H on P's site in zinc-blende BP (F-43m) (neutral, H relaxed off the site, 1e20 defects/cm³) was studied in HSE06 (partly with r²SCAN force constants) + T-matrix and Boltzmann transport (remark: the same calculation in r2SCAN missed its lab check; from a small supercell, whose images affect the defect strongly), where its LTC at 300 K with the defect modelled solely by its mass difference ΔM equals 359 W m-1 K-1 and its phonon thermal conductivity at 300 K with defect-induced force-constant changes but no mass difference equals 142 W m-1 K-1.
A Rh dopant on a C site in 4H-silicon carbide (polytype 4H, cubic (k) C site, charge state +1, N_def = 1E20 cm^-3, direction-averaged, carrier scattering of phonons omitted) was studied in r²SCAN + T-matrix and Boltzmann transport (remark: this method missed its lab check on dopants that give free carriers; the defect's scattering is probably a little low), where its phonon thermal conductivity at 300 K with defect-induced force-constant changes but no mass difference equals 215 W m-1 K-1.
Within HSE06 (partly with r²SCAN force constants) + T-matrix and Boltzmann transport, Ga on C's site in C (Fd-3m) (charge -1, no free-carrier scattering) (remark: the same calculation in r2SCAN missed its lab check on dopants that give free carriers; rough, as it's largely extrapolated to long waves) is found to have a κ_lat(300 K) at a defect concentration of 1×10²¹ cm⁻³ of 190 W m-1 K-1.
Within HSE06 (partly with r²SCAN force constants) + T-matrix and Boltzmann transport, B on Ge's site in zinc-blende GeSi (F-43m) (ordered model, charge -1, no free-carrier scattering) (remark: the same calculation in r2SCAN missed its lab check on dopants that give free carriers; the real, disordered material conducts heat much less well) is found to have a lattice thermal conductivity at 300 K for a defect concentration of 1 × 10¹⁷ cm⁻³ of 133 W m-1 K-1, a phonon thermal conductivity at 300 K and a defect density of 1 × 10¹⁸ cm⁻³ of 131 W m-1 K-1, a 300 K lattice thermal conductivity at a defect density of 1E19 cm-3 of 121 W m-1 K-1, a lattice heat conductivity for 1 × 10²⁰ defects per cubic centimetre at 300 K of 79.0 W m-1 K-1 and a κ_lat(300 K) at a defect concentration of 1×10²¹ cm⁻³ of 30.9 W m-1 K-1.